Q: What does DFT-LDA give for IrO2 in P42/mnm?
A: The electronic density of states near the Fermi level (within about 0.2 eV) is 0.501 states/eV per atom.

Task: estimate the DFT (PBEsol) result for Fe3Co2Ni in Cmmm, no. 65.
Answer: a-axis lattice constant 3.795 Å, b-axis length 11.40 Å, length of lattice vector c 3.035 Å, ρ_calc 8.707 g/cc, average nearest-neighbor distance 2.420 Å and shortest Fe–X distance (X in the first shell) 2.410 Å